Simulation summary

LiNbIrGa (F$\bar{4}$3m) | LDA (VWN) | electron band mass 0.28 m_e